{"compound": "Cs2NaInF6:Cr³⁺ at 6 GPa", "method": "embedded-cluster CASCI(3,5) on r²SCAN orbitals", "²E level [eV]": 1.954, "⁴T_2 absorption band maximum [eV]": 1.778, "Stokes shift of the quartet T2 excited state [eV]": 0.349, "luminescence photon energy ħω_em [eV]": 1.429}
{"compound": "YRu2", "space_group": "Fd-3m", "system": "(111) surface plane", "method": "RPBE", "RPBE molecular adsorption energy of N2 [eV]": -0.95}